KPbSb (space group Pnma)
functional: r2SCAN+rVV10
magnetic moment: 0.00 μB/atom